## an extra La atom in amorphous Zr2Al2O7, charge +3, mean over cells' lowest sites
r²SCAN results
remark: a learned potential made the glass
Bader partial charge of lanthanum: 2.20 e
total magnetic moment: 0.0 μ_B

## an extra La atom in amorphous SiO2 of ordinary density, built by bond switching, charge +1, mean over cells
r²SCAN results
remark: the glass is a bond-switching model
Q_Bader(La) at the initial minimum of the migration path: 2.15 e
total magnetic moment in the initial state of migration: 0.0 μ_B
shortest interatomic distance to La in the initial state of migration: 2.12 Å
initial-state strain energy of the glass matrix for migration: 8.29 eV

## palladium silicide Pd2Si [P-62m, hexagonal], La dopant on a Si site, most favorable crystallographically distinct site
r²SCAN results
partial charge on lanthanum from Bader analysis: 1.50 e
magnetic moment on the La atom: 0 μ_B
relaxation volume: 24.9 Å^3
shortest lanthanum-palladium distance: 2.77 Å
shortest lanthanum-silicon distance: 3.30 Å

## single interstitial La atom in a-CaMgSi2O6, total charge +3, sample mean over the set of cells
r²SCAN results
remark: a learned potential made the glass
Q_Bader(La) at the initial minimum of the migration path: 2.23 e
total magnetic moment in the initial state of migration: 0.0 μ_B
shortest interatomic distance to La in the initial state of migration: 2.28 Å
initial-state strain energy of the glass matrix for migration: 4.91 eV

## tantalum nitride TaN [P-62m, hexagonal], vacancy-mediated La diffusion, substitutional on the Ta site, paired with V_Ta
r²SCAN results
remark: a structure wasn't relaxed in its final electronic state
lanthanum Bader net charge in the minimum-energy state: 1.63 e
magnetic moment of La in the lowest-energy state: 0 μ_B
relaxation volume Ω_rel of the lowest-energy state: 3.3 Å^3
shortest La-N distance in the lowest-energy state: 2.53 Å
shortest La-Ta distance in the lowest-energy state: 3.11 Å